{"formula": "a bilayer of SnSSe (S-Sn-Se from the bottom) on HfSe2 in AbC BcA stacking", "case": "sites lettered from the bottom, anions in capitals, strained to a common lattice", "xc": "HSE06-D3(BJ) on r²SCAN+rVV10 geometries", "remark": "not checked against measurements", "electrostatic potential step (vacuum above minus below) [mV]": 241.2}
{"formula": "α-cristobalite SiO2(101) slab bearing 4.9 single silanols (≡Si-OH) per square nanometer of surface", "case": "band of the bend of OH bonded to Si (one mode per cell) at the reacting site after the step O-SiMe3* + InMe3 → O-InMe2* + SiMe4 (earlier: SiMe3(NMe2) binds at O-H and loses NMe2 as HNMe2), cell area 1.6 nm²", "xc": "PBEsol", "remark": "such values missed their lab check in r2SCAN+rVV10; another conformer than in r2SCAN+rVV10; the product may have lower forms", "harmonic wavenumber [cm-1]": 1099}
{"formula": "AlN", "case": "Cr interstitial, net charge: +3, number of unpaired electrons: 3", "xc": "HSE06 (partly with r²SCAN force constants) + T-matrix", "remark": "not checked against measurements; the defect's scattering is probably a little low; a charged defect's resonance can depend on the cell's size; leaves out scattering by the defect's spin or reorientation", "lowest resonant phonon-scattering frequency (sharp or broad, from the scattering phase shifts) [THz]": 4.5}
{"formula": "Si2CN4", "sg": "Aea2", "case": "Br on N's site, on the 8b site with 1 C neighbours at a mean 1.21 Å", "xc": "r²SCAN with HSE06 band edges", "zero phonon line (electron capture at charge +2) [eV]": 5.17, "relaxation energy (electron capture at charge +2) [eV]": 3.16, "mean phonon energy (electron capture at charge +2) [meV]": 59, "classical barrier to nonradiative capture (electron capture at charge +2) [eV]": 0.32, "emission width at 300 K (electron capture at charge +2) [eV]": 1.13}
{"formula": "Si", "case": "Ga-Cr pair (Ga(Si)–Cr(i)), charge +1, spin 2, about Cs symmetry, nucleus: Si with 3 Si at 2.35 to 2.38 Å, 1 Ga at 2.53 Å and 1 Cr at 2.66 Å, 2.66 Å from the atom with the most spin, mean of 2 alike", "xc": "PBEsol on HSE06 geometries", "net spin on the atom (in its Voronoi cell) [electrons]": 0.038}
{"formula": "RP-phase Ba4Zr3O10", "case": "(001) film at +2% biaxial strain, space group Cmce, the ideal Ruddlesden-Popper cell's axes a ≤ b, single domain at 0 K and fixed strain", "xc": "LDA", "remark": "not checked against measurements; its symmetry isn't settled", "lowest principal static permittivity": 24.3, "middle principal static permittivity": 64.4, "highest principal static permittivity": 169}
{"formula": "a bilayer of ZrSSe (S-Zr-Se from the bottom) in AbC CbA stacking", "case": "sites lettered from the bottom, anions in capitals", "xc": "optB86b-vdW", "remark": "not checked against measurements; sensitive to the choice of valence shells", "energy relative to AbC AcB stacking [meV per unit cell]": 61.85, "interlayer spacing between the facing atomic planes [Å]": 3.520}
{"formula": "hydroxylated m-HfO2(-111) with 2.3 terminal OH, 2.3 bridging OH and 2.3 H2O per nm²", "case": "C atom (in C4F5; bonded to 2 C and F; C-C 1.35 to 1.43 Å, C-F 1.37 Å) of reacted hexafluorobutadiene (split into F (on Hf) and C4F5 (on O)), surface concentration Γ = 0.76 nm⁻²", "xc": "HSE06 ΔSCF on r²SCAN+rVV10 geometries", "remark": "its lab check passed, but had no case like this; other products may be lower", "core-level C 1s binding energy (from the vacuum level of the adsorbate-free surface, calibrated to one measured line) [eV]": 291.51}
{"formula": "H abstraction from the dmbd ligand, Ru(dmbd)(CO)3* → Ru(CH3C(CH)C(CH2)CH3)(CO)3* + H*, on CO-covered Ru(10-15) (5.9 nm⁻²)", "case": "1.69 nm² cell, dmbd: 2,3-dimethylbutadiene", "xc": "optB88-vdW//rev-vdW-DF2", "remark": "the same calculation in rev-vdW-DF2 missed its lab check on clean surfaces' barriers; the clean surface was searched harder than the layer", "energy of the transition state less that on the clean surface, both relative to the gas [eV]": 0.52}
{"formula": "added fluorine atom in amorphous Ta50N32O18", "case": "single cell, highest saddle of the easiest percolating path, neighbours Ta 1.99, Ta 2.12, N 2.28 Å, no ZPE", "xc": "RPBE on rescaled r²SCAN geometries", "remark": "not checked against measurements; for H in metallic glasses such barriers are mostly above the measured ones; a learned potential made the glass", "activation energy of permeation (per atom, from F2 gas) [eV]": -1.18, "activation energy of diffusion [eV]": 2.18}
{"formula": "wurtzite GaN", "sg": "P63mc", "case": "B on Ga's site next to Fe on Ga's site, charge -1, spin 2, about C1 symmetry, nucleus: Ga with 4 N at 1.90 to 2.01 Å, 3.09 Å from the atom with the most spin", "xc": "HSE06", "quadrupole coupling eQVzz/h of ⁶⁹Ga [MHz]": -17.3, "field-gradient asymmetry η": 0.29, "net spin on the atom (in its Voronoi cell) [electrons]": 0.007, "net s spin on the atom (in its PAW sphere) [electrons]": 0.001, "net p spin on the atom (in its PAW sphere) [electrons]": 0.002, "net d spin on the atom (in its PAW sphere) [electrons]": 0.003}
{"formula": "a-InZnO (In:Zn = 1:5)", "case": "Zn atom (bonded to 4 O; 3.78 Å from the defect) at interstitial H (charge -1; as a hydroxyl; nearest metals Zn at 2.3 Å, Zn at 2.5 Å, Zn at 2.5 Å, Zn at 2.5 Å and In at 2.8 Å)", "xc": "r2SCAN", "remark": "not checked against measurements; a learned potential made the glass; it may ionize in a larger cell; metals trap two of the electrons, and in HSE06 such forms are almost never as stable as charge +1; includes a lasting rearrangement of the glass; without the cell's charged background, about 0.2 eV higher per unit of positive charge; with the core hole its sign may differ", "initial-state Zn 1s binding-energy shift (relative to its element's mean in the defect-free film) [eV]": -0.07, "initial-state Zn 1s binding-energy shift (relative to the same atom without the defect) [eV]": 0.24}
{"formula": "GaN:Sn (P6₃mc) with [Sn] = 6.1×10²⁰ cm⁻³ (1.39% of N sites)", "case": "periodically repeated neutral dopants, lattice constants fixed at the undoped r2SCAN values, no SOC", "xc": "LAK on r²SCAN geometries", "remark": "not checked against measurements", "calculated mean energy of the second-lowest minority-spin Sn p level in the gap (above the valence band edge) [eV]": 1.79, "calculated bottom of the second-lowest minority-spin Sn p level in the gap (above the valence band edge) [eV]": 1.73, "calculated top of the second-lowest minority-spin Sn p level in the gap (above the valence band edge) [eV]": 1.86, "filling of the second-lowest minority-spin Sn p level in the gap [%]": 50, "share on Sn of the second-lowest minority-spin Sn p level in the gap [%]": 36}
{"formula": "O dangling bond (backed by one Ge) with added H near the interface of GeO2 on Ge(111)", "case": "a-GeO2 side of interface 2, d = 5.3 Å", "xc": "r2SCAN", "remark": "one site in one model; a lower structure may be missing; not checked against measurements", "passivation reaction energy (negative if exothermic) exchanging atoms with H2 molecules (Fermi level at mid-gap of Ge) [eV]": -1.99}
{"formula": "beta-Ga2O3", "sg": "C2/m", "case": "Au on Ga's site, octahedral Ga site, neutral", "xc": "PBEsol", "distance from Au to O (the 2 nearest O) [Å]": 2.00, "stretching force constant between Au and O (the 2 nearest O) [eV/Å²]": 14.3, "distance from Au to O (the 3rd nearest O) [Å]": 2.02, "stretching force constant between Au and O (the 3rd nearest O) [eV/Å²]": 12.6, "distance from Au to O (the 4th nearest O) [Å]": 2.04, "stretching force constant between Au and O (the 4th nearest O) [eV/Å²]": 11.3}
{"formula": "Ta4N5", "sg": "I4/m", "case": "vanadium atom occupying a Ta lattice site", "xc": "optB86b-vdW on r²SCAN geometries", "remark": "not checked against measurements", "solution energy (against bulk V and bulk Ta) [eV]": 0.32}